Calculated properties

Within r²SCAN, interstitial lithium atom at a 30° Shockley partial dislocation in Si (silicon) (Fd$\bar{3}$m) (Burgers vector 1/6⟨112⟩, line along ⟨110⟩, glide plane (111), core structure: glide set, with its core atoms paired along the line, one defect per 15.4 Å of line) is found to have a nearest-neighbour distance of Li in the bulk, charge state +1 of 2.44 Å and a Löwdin atomic charge on Li in the bulk (q = +1) of 0.75 e.